[PBEsol on HSE06 geometries] diamond cubic silicon (Fd-3m), (In_Si–Fe_i) defect complex, charge +1, spin 2, about Cs symmetry (remark: another electronic state than HSE06's; not a gapped ground state in this method): net spin on all the Fe atoms = 2.28 electrons, net spin on all the In atoms = 0.09 electrons, net spin on all the Si atoms = 1.62 electrons
[HSE06] alpha-quartz silica (P3221), point defect Fe_Si, charge 0, spin 2, about C2 symmetry: net spin on all the Fe atoms = 3.46 electrons, net spin on all the O atoms = 0.49 electrons, net spin on all the Si atoms = 0.05 electrons
[HSE06] wurtzite gallium nitride, (Fe_Ga–V_N) defect complex, charge +2, spin 2, about Cs symmetry: net spin on all the Fe atoms = 3.75 electrons, net spin on all the Ga atoms = -0.08 electrons, net spin on all the N atoms = 0.33 electrons
[r2SCAN on HSE06 geometries] anatase titanium dioxide (I41/amd), point defect Fe_Ti, charge +2, spin 2, about Cs symmetry (remark: a lower, rearranged state exists): net spin on all the Fe atoms = 2.42 electrons, net spin on all the O atoms = 1.58 electrons, net spin on all the Ti atoms = -0.01 electrons
[HSE06] InGaZnO4 (P2/m), Fe on Ga's site, Ga and Zn ordered in rows, charge +1, spin 2, about Cs symmetry: net spin on all the Fe atoms = 3.58 electrons, net spin on all the Ga atoms = 0.02 electrons, net spin on all the In atoms = 0.01 electrons, net spin on all the O atoms = 0.36 electrons, net spin on all the Zn atoms = 0.03 electrons
[HSE06] cassiterite (tin dioxide), point defect Fe_Sn, charge -1, spin 5/2, about D2h symmetry: net spin on all the Fe atoms = 4.34 electrons, net spin on all the O atoms = 0.63 electrons, net spin on all the Sn atoms = 0.03 electrons
[HSE06] zincite (zinc oxide), point defect Fe_Zn, charge +1, spin 5/2, about C3v symmetry: net spin on all the Fe atoms = 4.21 electrons, net spin on all the O atoms = 0.73 electrons, net spin on all the Zn atoms = 0.06 electrons
[r2SCAN on HSE06 geometries] monoclinic hafnium oxide, point defect Fe_Hf, charge 0, spin 2, about C1 symmetry (remark: the ground state is unsure): net spin on all the Fe atoms = 3.55 electrons, net spin on all the Hf atoms = 0.04 electrons, net spin on all the O atoms = 0.42 electrons